Relaxed structures from a DFT study of the reaction SbCl3(g) → SbCl2* + Cl* (dissociative adsorption; the two halves go to opposite ends of two neighbouring dimers) at whichever two nearby dimer atoms give the lowest path (bare Ge and bare Ge) on clean Ge(001)-2×1

They can include metastable forms and reference structures, such as a clean host or a free molecule. Learned potentials proposed many of the starting structures, and made any amorphous part.

A slab (Cl3Ge112H32Sb), relaxed in r2SCAN+rVV10 with the first 64 atoms held:
148
Lattice="16.001 0 0 0 16.001 0 0 0 27.5" pbc="T T F"
H 2 0.829 6
H 6 0.829 6
H 10.001 0.829 6
H 14.001 0.829 6
H 2 3.171 6
H 6 3.171 6
H 10.001 3.171 6
H 14.001 3.171 6
H 2 4.829 6
H 6 4.829 6
H 10.001 4.829 6
H 14.001 4.829 6
H 2 7.171 6
H 6 7.171 6
H 10.001 7.171 6
H 14.001 7.171 6
H 2 8.83 6
H 6 8.83 6
H 10.001 8.83 6
H 14.001 8.83 6
H 2 11.172 6
H 6 11.172 6
H 10.001 11.172 6
H 14.001 11.172 6
H 2 12.83 6
H 6 12.83 6
H 10.001 12.83 6
H 14.001 12.83 6
H 2 15.172 6
H 6 15.172 6
H 10.001 15.172 6
H 14.001 15.172 6
Ge 2 2 7
Ge 6 2 7
Ge 10.001 2 7
Ge 14.001 2 7
Ge 2 6 7
Ge 6 6 7
Ge 10.001 6 7
Ge 14.001 6 7
Ge 2 10.001 7
Ge 6 10.001 7
Ge 10.001 10.001 7
Ge 14.001 10.001 7
Ge 2 14.001 7
Ge 6 14.001 7
Ge 10.001 14.001 7
Ge 14.001 14.001 7
Ge 0 2 8.414
Ge 4 2 8.414
Ge 8.001 2 8.414
Ge 12.001 2 8.414
Ge 0 6 8.414
Ge 4 6 8.414
Ge 8.001 6 8.414
Ge 12.001 6 8.414
Ge 0 10.001 8.414
Ge 4 10.001 8.414
Ge 8.001 10.001 8.414
Ge 12.001 10.001 8.414
Ge 0 14.001 8.414
Ge 4 14.001 8.414
Ge 8.001 14.001 8.414
Ge 12.001 14.001 8.414
Ge 4.06 -0.001 9.837
Ge 7.985 0.002 9.834
Ge 12.07 0 9.826
Ge 4.013 4.002 9.83
Ge 7.941 3.997 9.821
Ge 12.012 3.997 9.822
Ge 15.938 3.998 9.823
Ge 4.052 8 9.82
Ge 7.99 8.001 9.818
Ge 12.055 8 9.82
Ge 15.962 8.002 9.807
Ge 4.019 11.999 9.824
Ge 7.947 12.005 9.818
Ge 12.015 12.003 9.82
Ge 15.935 12.003 9.821
Ge 0.004 15.998 9.84
Ge 10.038 0.003 11.147
Ge 9.97 3.995 11.145
Ge 1.997 7.988 11.111
Ge 10.029 8 11.146
Ge 1.968 12.015 11.137
Ge 9.975 12.006 11.142
Ge 2.043 0.004 11.191
Ge 1.962 3.973 11.152
Ge 6.026 0.012 11.348
Ge 14.04 0.002 11.334
Ge 5.98 3.984 11.327
Ge 13.969 3.987 11.323
Ge 6.029 7.996 11.311
Ge 14.02 7.997 11.324
Ge 5.984 12.021 11.32
Ge 13.968 12.013 11.324
Ge 10.008 2 12.544
Ge 1.993 6.01 12.494
Ge 9.999 5.997 12.529
Ge 1.979 9.985 12.479
Ge 10.003 10.006 12.526
Ge 10.009 14.003 12.535
Ge 2.046 2.003 12.586
Ge 2.016 13.977 12.575
Ge 6.056 10.007 12.746
Ge 5.989 2.007 12.829
Ge 14.026 1.998 12.801
Ge 6.038 5.998 12.764
Ge 13.987 5.991 12.774
Ge 13.979 10.008 12.768
Ge 6.01 14.006 12.808
Ge 14.013 14.005 12.799
Ge 3.911 5.96 14.001
Ge 3.931 10.015 13.988
Ge 11.931 1.873 14.13
Ge 8.093 2.138 14.138
Ge 0.075 5.799 14.096
Ge 8.1 5.869 14.13
Ge 11.91 6.127 14.122
Ge 11.909 9.874 14.126
Ge 8.108 10.134 14.127
Ge 0.07 10.178 14.086
Ge 8.102 13.874 14.134
Ge 11.922 14.133 14.131
Ge 3.908 1.941 14.192
Ge 0.109 2.144 14.15
Ge 0.094 13.876 14.154
Ge 3.937 14.151 14.177
Ge 1.015 0.011 14.915
Ge 8.996 0.009 14.92
Ge 11.016 3.997 14.916
Ge 0.765 7.991 14.867
Ge 8.985 8 14.928
Ge 11.013 12.006 14.916
Ge 3.031 12.027 15.029
Ge 3.248 7.996 15.183
Ge 3.141 4.033 15.303
Ge 11.388 0.004 15.742
Ge 3.385 0.03 15.756
Ge 0.604 4.005 15.796
Ge 8.625 4.006 15.758
Ge 11.396 7.999 15.75
Ge 0.587 11.988 15.775
Ge 8.62 11.998 15.751
Cl 6.387 8.068 16.961
Cl 4.123 4.464 17.275
Sb 4.118 8.163 17.68
Cl 3.946 10.571 17.7

A slab (Cl3Ge112H32Sb), relaxed in r2SCAN+rVV10 with the first 64 atoms held:
148
Lattice="16.001 0 0 0 16.001 0 0 0 27.5" pbc="T T F"
H 2 0.829 6
H 6 0.829 6
H 10.001 0.829 6
H 14.001 0.829 6
H 2 3.171 6
H 6 3.171 6
H 10.001 3.171 6
H 14.001 3.171 6
H 2 4.829 6
H 6 4.829 6
H 10.001 4.829 6
H 14.001 4.829 6
H 2 7.171 6
H 6 7.171 6
H 10.001 7.171 6
H 14.001 7.171 6
H 2 8.83 6
H 6 8.83 6
H 10.001 8.83 6
H 14.001 8.83 6
H 2 11.172 6
H 6 11.172 6
H 10.001 11.172 6
H 14.001 11.172 6
H 2 12.83 6
H 6 12.83 6
H 10.001 12.83 6
H 14.001 12.83 6
H 2 15.172 6
H 6 15.172 6
H 10.001 15.172 6
H 14.001 15.172 6
Ge 2 2 7
Ge 6 2 7
Ge 10.001 2 7
Ge 14.001 2 7
Ge 2 6 7
Ge 6 6 7
Ge 10.001 6 7
Ge 14.001 6 7
Ge 2 10.001 7
Ge 6 10.001 7
Ge 10.001 10.001 7
Ge 14.001 10.001 7
Ge 2 14.001 7
Ge 6 14.001 7
Ge 10.001 14.001 7
Ge 14.001 14.001 7
Ge 0 2 8.414
Ge 4 2 8.414
Ge 8.001 2 8.414
Ge 12.001 2 8.414
Ge 0 6 8.414
Ge 4 6 8.414
Ge 8.001 6 8.414
Ge 12.001 6 8.414
Ge 0 10.001 8.414
Ge 4 10.001 8.414
Ge 8.001 10.001 8.414
Ge 12.001 10.001 8.414
Ge 0 14.001 8.414
Ge 4 14.001 8.414
Ge 8.001 14.001 8.414
Ge 12.001 14.001 8.414
Ge 4.067 0 9.824
Ge 15.986 -0.001 9.831
Ge 4.019 4 9.825
Ge 7.943 4.002 9.828
Ge 12.016 3.999 9.822
Ge 15.946 3.999 9.822
Ge 4.06 7.999 9.825
Ge 7.968 7.994 9.815
Ge 12.043 7.999 9.824
Ge 15.991 7.999 9.821
Ge 4.015 12.002 9.821
Ge 7.932 12.007 9.818
Ge 12.015 12.005 9.818
Ge 15.948 12.006 9.816
Ge 7.999 15.998 9.836
Ge 12.061 15.999 9.831
Ge 2.035 0.002 11.146
Ge 1.974 4.001 11.146
Ge 2.031 8.003 11.148
Ge 10.002 7.985 11.135
Ge 1.973 12.005 11.142
Ge 9.968 12.014 11.126
Ge 9.98 3.999 11.151
Ge 10.042 15.982 11.178
Ge 5.974 4.002 11.335
Ge 13.976 3.991 11.322
Ge 6.023 7.998 11.336
Ge 14.022 8 11.308
Ge 5.966 12.001 11.327
Ge 13.981 12.023 11.309
Ge 6.034 15.999 11.332
Ge 14.025 15.996 11.342
Ge 2.002 2.002 12.537
Ge 9.996 2.002 12.548
Ge 2.003 6 12.534
Ge 9.966 5.995 12.537
Ge 1.994 10.008 12.531
Ge 9.912 10.005 12.461
Ge 2.005 14.002 12.534
Ge 10.025 13.973 12.576
Ge 14.041 10.014 12.735
Ge 6.001 1.999 12.793
Ge 14.005 2.001 12.798
Ge 6.003 5.995 12.805
Ge 14.037 5.999 12.768
Ge 5.991 10.005 12.787
Ge 6.007 13.999 12.791
Ge 13.997 13.996 12.815
Ge 11.884 10.03 13.909
Ge 3.915 1.874 14.133
Ge 11.918 1.853 14.141
Ge 0.092 2.129 14.134
Ge 8.083 2.118 14.144
Ge 0.099 5.871 14.132
Ge 8.099 5.868 14.136
Ge 11.938 6.002 14.081
Ge 3.91 6.137 14.136
Ge 3.906 9.872 14.126
Ge 0.089 10.135 14.125
Ge 8.082 10.157 14.099
Ge 8.086 13.844 14.139
Ge 0.094 13.866 14.131
Ge 3.918 14.128 14.129
Ge 11.918 14.107 14.187
Ge 3.013 4.005 14.919
Ge 0.973 8.007 14.926
Ge 3.01 12 14.915
Ge 0.991 15.997 14.916
Ge 8.986 15.978 14.912
Ge 10.957 3.941 14.964
Ge 11.005 11.981 15.083
Ge 8.694 8.027 15.176
Ge 11.188 8.07 15.179
Ge 3.38 -0.001 15.742
Ge 0.62 4.001 15.751
Ge 8.57 3.999 15.77
Ge 3.371 8.009 15.755
Ge 0.617 11.996 15.75
Ge 8.544 11.977 15.786
Ge 11.367 15.997 15.756
Cl 14.283 8.362 17.083
Cl 8.323 8.087 17.373
Cl 11.904 11.026 17.433
Sb 11.983 8.588 17.661

A slab (Cl3Ge112H32Sb), relaxed in r2SCAN+rVV10 with the first 64 atoms held:
148
Lattice="16.001 0 0 0 16.001 0 0 0 27.5" pbc="T T F"
H 2 0.829 6
H 6 0.829 6
H 10.001 0.829 6
H 14.001 0.829 6
H 2 3.171 6
H 6 3.171 6
H 10.001 3.171 6
H 14.001 3.171 6
H 2 4.829 6
H 6 4.829 6
H 10.001 4.829 6
H 14.001 4.829 6
H 2 7.171 6
H 6 7.171 6
H 10.001 7.171 6
H 14.001 7.171 6
H 2 8.83 6
H 6 8.83 6
H 10.001 8.83 6
H 14.001 8.83 6
H 2 11.172 6
H 6 11.172 6
H 10.001 11.172 6
H 14.001 11.172 6
H 2 12.83 6
H 6 12.83 6
H 10.001 12.83 6
H 14.001 12.83 6
H 2 15.172 6
H 6 15.172 6
H 10.001 15.172 6
H 14.001 15.172 6
Ge 2 2 7
Ge 6 2 7
Ge 10.001 2 7
Ge 14.001 2 7
Ge 2 6 7
Ge 6 6 7
Ge 10.001 6 7
Ge 14.001 6 7
Ge 2 10.001 7
Ge 6 10.001 7
Ge 10.001 10.001 7
Ge 14.001 10.001 7
Ge 2 14.001 7
Ge 6 14.001 7
Ge 10.001 14.001 7
Ge 14.001 14.001 7
Ge 0 2 8.414
Ge 4 2 8.414
Ge 8.001 2 8.414
Ge 12.001 2 8.414
Ge 0 6 8.414
Ge 4 6 8.414
Ge 8.001 6 8.414
Ge 12.001 6 8.414
Ge 0 10.001 8.414
Ge 4 10.001 8.414
Ge 8.001 10.001 8.414
Ge 12.001 10.001 8.414
Ge 0 14.001 8.414
Ge 4 14.001 8.414
Ge 8.001 14.001 8.414
Ge 12.001 14.001 8.414
Ge 4.067 0 9.825
Ge 15.986 -0.001 9.831
Ge 4.018 4 9.825
Ge 7.943 4.002 9.829
Ge 12.016 3.999 9.823
Ge 15.945 3.999 9.822
Ge 4.061 7.999 9.825
Ge 7.968 7.994 9.815
Ge 12.043 7.999 9.823
Ge 15.992 7.998 9.821
Ge 4.015 12.003 9.821
Ge 7.932 12.007 9.818
Ge 12.015 12.005 9.818
Ge 15.948 12.006 9.816
Ge 7.998 15.999 9.836
Ge 12.061 15.999 9.831
Ge 2.035 0.002 11.146
Ge 1.973 4.001 11.146
Ge 2.031 8.004 11.149
Ge 10.001 7.986 11.135
Ge 1.973 12.005 11.142
Ge 9.968 12.015 11.126
Ge 9.98 3.999 11.152
Ge 10.041 15.982 11.177
Ge 5.973 4.002 11.335
Ge 13.975 3.991 11.322
Ge 6.023 7.998 11.336
Ge 14.023 7.999 11.307
Ge 5.966 12.002 11.327
Ge 13.981 12.023 11.308
Ge 6.034 15.999 11.333
Ge 14.025 15.996 11.341
Ge 2.001 2.002 12.537
Ge 9.995 2.001 12.549
Ge 2.002 6.001 12.535
Ge 9.965 5.996 12.538
Ge 1.995 10.008 12.533
Ge 9.913 10.006 12.462
Ge 2.005 14.002 12.536
Ge 10.021 13.974 12.575
Ge 14.043 10.013 12.734
Ge 6 2 12.794
Ge 14.004 2.001 12.798
Ge 6.002 5.995 12.805
Ge 14.036 6 12.768
Ge 5.992 10.006 12.788
Ge 6.008 13.999 12.794
Ge 13.998 13.996 12.813
Ge 11.887 10.026 13.908
Ge 3.913 1.874 14.133
Ge 11.916 1.853 14.14
Ge 0.091 2.128 14.134
Ge 8.082 2.119 14.145
Ge 0.098 5.871 14.132
Ge 8.099 5.868 14.137
Ge 11.937 6.004 14.082
Ge 3.91 6.138 14.137
Ge 3.906 9.873 14.128
Ge 0.088 10.134 14.126
Ge 8.083 10.159 14.101
Ge 8.086 13.845 14.143
Ge 0.093 13.865 14.132
Ge 3.918 14.129 14.13
Ge 11.918 14.109 14.183
Ge 3.012 4.005 14.919
Ge 0.973 8.006 14.927
Ge 3.01 12.001 14.918
Ge 0.99 15.997 14.917
Ge 8.987 15.981 14.914
Ge 10.957 3.942 14.963
Ge 11.012 11.981 15.078
Ge 8.693 8.028 15.177
Ge 11.188 8.07 15.184
Ge 3.379 0 15.743
Ge 0.618 4.001 15.75
Ge 8.57 4 15.771
Ge 3.373 8.009 15.757
Ge 0.613 11.996 15.752
Ge 8.55 11.975 15.79
Ge 11.369 15.997 15.756
Cl 14.279 8.333 17.098
Cl 8.318 8.086 17.373
Cl 11.926 11.018 17.448
Sb 11.979 8.584 17.67

A slab (Cl3Ge112H32Sb), relaxed in r2SCAN+rVV10 with the first 64 atoms held:
148
Lattice="16.001 0 0 0 16.001 0 0 0 27.5" pbc="T T F"
H 2 0.829 6
H 6 0.829 6
H 10.001 0.829 6
H 14.001 0.829 6
H 2 3.171 6
H 6 3.171 6
H 10.001 3.171 6
H 14.001 3.171 6
H 2 4.829 6
H 6 4.829 6
H 10.001 4.829 6
H 14.001 4.829 6
H 2 7.171 6
H 6 7.171 6
H 10.001 7.171 6
H 14.001 7.171 6
H 2 8.83 6
H 6 8.83 6
H 10.001 8.83 6
H 14.001 8.83 6
H 2 11.172 6
H 6 11.172 6
H 10.001 11.172 6
H 14.001 11.172 6
H 2 12.83 6
H 6 12.83 6
H 10.001 12.83 6
H 14.001 12.83 6
H 2 15.172 6
H 6 15.172 6
H 10.001 15.172 6
H 14.001 15.172 6
Ge 2 2 7
Ge 6 2 7
Ge 10.001 2 7
Ge 14.001 2 7
Ge 2 6 7
Ge 6 6 7
Ge 10.001 6 7
Ge 14.001 6 7
Ge 2 10.001 7
Ge 6 10.001 7
Ge 10.001 10.001 7
Ge 14.001 10.001 7
Ge 2 14.001 7
Ge 6 14.001 7
Ge 10.001 14.001 7
Ge 14.001 14.001 7
Ge 0 2 8.414
Ge 4 2 8.414
Ge 8.001 2 8.414
Ge 12.001 2 8.414
Ge 0 6 8.414
Ge 4 6 8.414
Ge 8.001 6 8.414
Ge 12.001 6 8.414
Ge 0 10.001 8.414
Ge 4 10.001 8.414
Ge 8.001 10.001 8.414
Ge 12.001 10.001 8.414
Ge 0 14.001 8.414
Ge 4 14.001 8.414
Ge 8.001 14.001 8.414
Ge 12.001 14.001 8.414
Ge 4.067 0 9.825
Ge 7.998 0.003 9.835
Ge 12.06 0.002 9.832
Ge 15.986 0.002 9.831
Ge 4.015 3.998 9.821
Ge 7.932 3.994 9.818
Ge 12.015 3.996 9.818
Ge 15.948 3.995 9.816
Ge 4.06 8.002 9.825
Ge 7.968 8.008 9.815
Ge 12.043 8.001 9.824
Ge 15.992 8.003 9.821
Ge 4.019 12.001 9.825
Ge 7.943 12 9.828
Ge 12.016 12.002 9.822
Ge 15.946 12.002 9.822
Ge 2.035 0 11.146
Ge 1.973 3.995 11.142
Ge 9.968 3.984 11.126
Ge 2.031 7.998 11.148
Ge 10.001 8.015 11.135
Ge 1.974 11.999 11.146
Ge 10.041 0.019 11.178
Ge 9.981 12 11.152
Ge 6.034 0.002 11.333
Ge 14.025 0.005 11.341
Ge 5.966 3.999 11.327
Ge 13.982 3.979 11.308
Ge 6.023 8.002 11.336
Ge 14.023 8.002 11.307
Ge 5.974 11.999 11.335
Ge 13.975 12.011 11.322
Ge 2.006 1.999 12.538
Ge 1.995 5.993 12.531
Ge 9.914 5.995 12.46
Ge 2.003 10 12.537
Ge 9.966 10.005 12.54
Ge 2.002 13.999 12.534
Ge 9.996 13.998 12.546
Ge 10.023 2.026 12.578
Ge 14.043 5.989 12.735
Ge 6.009 2.002 12.792
Ge 13.998 2.005 12.812
Ge 5.992 5.995 12.789
Ge 6.004 10.006 12.803
Ge 14.037 10.002 12.767
Ge 6.001 14.001 12.795
Ge 14.005 14.001 12.8
Ge 11.886 5.977 13.906
Ge 3.92 1.874 14.131
Ge 0.092 2.134 14.132
Ge 8.086 2.157 14.144
Ge 8.084 5.841 14.1
Ge 0.09 5.864 14.125
Ge 3.906 6.13 14.126
Ge 3.912 9.866 14.136
Ge 11.938 10 14.083
Ge 0.097 10.128 14.133
Ge 8.098 10.132 14.138
Ge 0.093 13.871 14.133
Ge 8.085 13.882 14.143
Ge 3.912 14.129 14.131
Ge 11.916 14.15 14.139
Ge 11.92 1.897 14.186
Ge 0.991 0.003 14.916
Ge 8.988 0.021 14.913
Ge 3.01 4.001 14.918
Ge 0.974 7.993 14.926
Ge 3.013 11.997 14.918
Ge 10.957 12.062 14.965
Ge 11.015 4.026 15.085
Ge 11.189 7.932 15.182
Ge 8.695 7.972 15.175
Ge 3.38 0.002 15.742
Ge 0.62 11.999 15.749
Ge 11.37 0.006 15.757
Ge 0.614 4.004 15.752
Ge 8.552 4.026 15.789
Ge 3.374 7.994 15.756
Ge 8.571 12.002 15.771
Cl 14.276 7.656 17.104
Cl 11.922 4.97 17.437
Cl 8.329 7.905 17.374
Sb 11.974 7.409 17.667

A slab (Cl3Ge112H32Sb), relaxed in r2SCAN+rVV10 with the first 64 atoms held:
148
Lattice="16.001 0 0 0 16.001 0 0 0 27.5" pbc="T T F"
H 2 0.829 6
H 6 0.829 6
H 10.001 0.829 6
H 14.001 0.829 6
H 2 3.171 6
H 6 3.171 6
H 10.001 3.171 6
H 14.001 3.171 6
H 2 4.829 6
H 6 4.829 6
H 10.001 4.829 6
H 14.001 4.829 6
H 2 7.171 6
H 6 7.171 6
H 10.001 7.171 6
H 14.001 7.171 6
H 2 8.83 6
H 6 8.83 6
H 10.001 8.83 6
H 14.001 8.83 6
H 2 11.172 6
H 6 11.172 6
H 10.001 11.172 6
H 14.001 11.172 6
H 2 12.83 6
H 6 12.83 6
H 10.001 12.83 6
H 14.001 12.83 6
H 2 15.172 6
H 6 15.172 6
H 10.001 15.172 6
H 14.001 15.172 6
Ge 2 2 7
Ge 6 2 7
Ge 10.001 2 7
Ge 14.001 2 7
Ge 2 6 7
Ge 6 6 7
Ge 10.001 6 7
Ge 14.001 6 7
Ge 2 10.001 7
Ge 6 10.001 7
Ge 10.001 10.001 7
Ge 14.001 10.001 7
Ge 2 14.001 7
Ge 6 14.001 7
Ge 10.001 14.001 7
Ge 14.001 14.001 7
Ge 0 2 8.414
Ge 4 2 8.414
Ge 8.001 2 8.414
Ge 12.001 2 8.414
Ge 0 6 8.414
Ge 4 6 8.414
Ge 8.001 6 8.414
Ge 12.001 6 8.414
Ge 0 10.001 8.414
Ge 4 10.001 8.414
Ge 8.001 10.001 8.414
Ge 12.001 10.001 8.414
Ge 0 14.001 8.414
Ge 4 14.001 8.414
Ge 8.001 14.001 8.414
Ge 12.001 14.001 8.414
Ge 4.053 0.005 9.817
Ge 7.982 -0.001 9.823
Ge 12.066 0.003 9.82
Ge 15.986 0.004 9.819
Ge 4.016 4.001 9.835
Ge 7.942 3.999 9.838
Ge 11.995 3.996 9.841
Ge 15.931 4.001 9.826
Ge 4.059 7.997 9.822
Ge 7.987 8.003 9.831
Ge 12.062 7.998 9.825
Ge 15.988 7.998 9.823
Ge 4.01 12 9.817
Ge 7.948 12.001 9.818
Ge 12.041 12 9.805
Ge 15.947 12 9.82
Ge 2.024 0.009 11.141
Ge 10.034 0.019 11.136
Ge 1.962 4.003 11.147
Ge 2.03 7.997 11.145
Ge 1.972 11.999 11.146
Ge 10.005 11.983 11.106
Ge 9.957 3.998 11.196
Ge 10.036 7.97 11.154
Ge 6.015 0.024 11.317
Ge 14.033 0.014 11.324
Ge 5.976 4.011 11.35
Ge 13.961 4.003 11.334
Ge 6.021 7.983 11.329
Ge 14.031 7.987 11.325
Ge 5.971 11.996 11.309
Ge 13.983 11.998 11.323
Ge 1.99 2.003 12.538
Ge 1.991 6.001 12.542
Ge 1.999 9.997 12.533
Ge 10 10.01 12.497
Ge 1.998 14.009 12.521
Ge 10.03 13.983 12.465
Ge 9.976 1.972 12.586
Ge 9.953 6 12.588
Ge 5.941 14.009 12.739
Ge 5.992 2.004 12.811
Ge 13.983 2.005 12.798
Ge 6.011 6.006 12.832
Ge 13.974 5.998 12.804
Ge 5.96 9.998 12.762
Ge 14.012 9.991 12.775
Ge 14.024 14.008 12.769
Ge 8.082 9.952 14.009
Ge 8.077 14.021 13.954
Ge 3.899 1.876 14.135
Ge 0.074 2.132 14.132
Ge 0.07 5.871 14.13
Ge 3.905 6.139 14.138
Ge 11.921 9.801 14.096
Ge 3.901 9.869 14.132
Ge 0.088 10.124 14.125
Ge 0.096 13.875 14.123
Ge 3.892 14.137 14.122
Ge 11.931 14.186 14.083
Ge 11.903 1.875 14.156
Ge 8.061 2.137 14.19
Ge 8.092 5.934 14.196
Ge 11.889 6.145 14.152
Ge 0.986 0.006 14.916
Ge 3.002 4.009 14.921
Ge 10.982 4.011 14.918
Ge 0.984 7.995 14.919
Ge 3.016 12.002 14.921
Ge 11.231 11.996 14.853
Ge 8.955 0.004 15.064
Ge 8.745 12.007 15.162
Ge 8.858 8.026 15.311
Ge 3.379 -0.001 15.75
Ge 0.611 4.002 15.744
Ge 0.61 12 15.746
Ge 8.614 4.024 15.76
Ge 3.376 8.006 15.759
Ge 11.394 8.008 15.797
Ge 11.415 15.989 15.779
Cl 5.623 12.189 16.976
Cl 7.883 8.448 17.284
Cl 8.079 14.719 17.587
Sb 7.899 12.294 17.655
